DFT results

crystal; symmetry; functional; remark; result
RuPt5; P4/mmm; DFT (PBEsol); -; "elastic constant C33 401.9 GPa; elastic constant C44 100.8 GPa; Poisson's ratio (Hill average) 0.348; longitudinal speed of sound in a polycrystal 4.617 km/s; transverse speed of sound in a polycrystal 2.230 km/s; elastic Debye temperature 304.4 K"
ordered PbS0.25Se0.5Te0.25; R3m; DFT (PBEsol); -; "elastic constant C33 74.43 GPa; elastic constant C44 47.63 GPa; Poisson's ratio (Hill average) 0.263; longitudinal speed of sound in a polycrystal 3.344 km/s; transverse speed of sound in a polycrystal 1.898 km/s; elastic Debye temperature 204.8 K"
In5Ga2As7; R3m; DFT (PBEsol); -; "elastic constant C33 111.7 GPa; elastic constant C44 25.74 GPa; Poisson's ratio (Hill average) 0.288; Vickers hardness (empirical estimate) 4.320 GPa"
Mg5Zr4; I4/mmm; DFT (PBEsol); -; "elastic constant C33 77.10 GPa; elastic constant C44 54.94 GPa; Poisson's ratio (Hill average) 0.275; longitudinal speed of sound in a polycrystal 5.003 km/s; transverse speed of sound in a polycrystal 2.788 km/s; elastic Debye temperature 328.9 K"
Zr2WSi2; P4/mbm; DFT (PBEsol); -; "elastic constant C33 262.4 GPa; elastic constant C44 146.2 GPa; Poisson's ratio (Hill average) 0.228; longitudinal speed of sound in a polycrystal 6.418 km/s; transverse speed of sound in a polycrystal 3.810 km/s; elastic Debye temperature 491.6 K"
Ca2NiAgC; P4/mmm; hybrid DFT (HSE06); -; "elastic constant C33 269.4 GPa; elastic constant C44 21.79 GPa; Poisson's ratio (Hill average) 0.263"
Ti4GaC2Se; P-6m2; DFT (PBEsol); -; "elastic constant C33 297.5 GPa; elastic constant C44 128.9 GPa; Poisson's ratio (Hill average) 0.190; longitudinal speed of sound in a polycrystal 7.538 km/s; transverse speed of sound in a polycrystal 4.662 km/s; elastic Debye temperature 647.5 K"
Ti2TaCu6; P6/mmm; DFT (PBEsol); -; "elastic constant C33 303.9 GPa; elastic constant C44 52.66 GPa; Poisson's ratio (Hill average) 0.300; longitudinal speed of sound in a polycrystal 5.391 km/s; transverse speed of sound in a polycrystal 2.879 km/s; elastic Debye temperature 407.6 K"
Y8Ti; I4/mmm; DFT (PBEsol); -; "elastic constant C33 62.52 GPa; elastic constant C44 35.45 GPa; Poisson's ratio (Hill average) 0.270; longitudinal speed of sound in a polycrystal 4.002 km/s; transverse speed of sound in a polycrystal 2.246 km/s; elastic Debye temperature 242.5 K"
YLuO3; R-3; DFT (PBEsol); -; "elastic constant C33 190.9 GPa; elastic constant C44 69.70 GPa; Poisson's ratio (Hill average) 0.307; longitudinal speed of sound in a polycrystal 5.718 km/s; transverse speed of sound in a polycrystal 3.017 km/s; elastic Debye temperature 418.2 K"
RhPt3Pd3; R-3; DFT (PBEsol); -; "elastic constant C33 384.8 GPa; elastic constant C44 69.78 GPa; Poisson's ratio (Hill average) 0.361; longitudinal speed of sound in a polycrystal 4.657 km/s; transverse speed of sound in a polycrystal 2.173 km/s; elastic Debye temperature 298.1 K"
W4PtCuAl10; I4/mmm; HSE03; -; "elastic constant C33 321.8 GPa; elastic constant C44 103.8 GPa; Poisson's ratio (Hill average) 0.251"
Nb5S4; I4/m; DFT (PBEsol); -; "elastic constant C33 268.5 GPa; elastic constant C44 91.30 GPa; Poisson's ratio (Hill average) 0.294; longitudinal speed of sound in a polycrystal 6.110 km/s; transverse speed of sound in a polycrystal 3.301 km/s; elastic Debye temperature 428.2 K"
Zr4NbGa3; I4/mcm; DFT (r2SCAN); -; "elastic constant C33 189.8 GPa; elastic constant C44 32.31 GPa; Poisson's ratio (Hill average) 0.316; longitudinal speed of sound in a polycrystal 5.192 km/s; transverse speed of sound in a polycrystal 2.693 km/s; elastic Debye temperature 334.9 K"
Mo2Ga2C; P6_3/mmc; HSEsol; -; "elastic constant C33 420.4 GPa; elastic constant C44 97.62 GPa; Poisson's ratio (Hill average) 0.258"
YTiVIr2; F222; DFT (PBEsol); doubtful: it relaxed to a cell whose proportions differ from the given one's by over 8%; "elastic constant C33 246.3 GPa; elastic constant C44 47.61 GPa; Poisson's ratio (Hill average) 0.362; longitudinal speed of sound in a polycrystal 4.795 km/s; transverse speed of sound in a polycrystal 2.228 km/s; elastic Debye temperature 284.2 K"